DFT results

formula & case & functional & remark & s-channel spin population in the atom's projector augmented-wave sphere [electrons] & p spin population ρ$_p$ inside the atom's PAW sphere [electrons] & on-site d spin population (PAW sphere) [electrons] \\
\hline
low-density amorphous InGaZnO$_4$ (5.24 g/cm³) & In atom (neighbours O at 2.05, 2.07, 2.08, 2.10 and 2.30 Å; nearest metal In at 3.39 Å; 5.14 Å from the defect) at an O vacancy (charge +1; the missing O was bonded to 2 In and 1 Ga; nearest metals In at 1.9 Å, In at 2.0 Å, Ga at 2.1 Å, Ga at 2.9 Å and In at 3.5 Å) & LAK on r2SCAN geometries & a learned potential made the glass; this form is never the stable one in HSE06 & 0.002 & 0.003 & 0.001 \\